Calculated properties

Formula  Functional  Remark  φBn [eV]  φBp [eV]
fcc gold(111)/orthorhombic ScAlN2(110) [wurtzite (10-10)] interface, lattice match 4  r2SCAN+rVV10 with HSE06 band edges  this method failed a lab check: a barrier's change between two metals on one substrate  2.55  1.66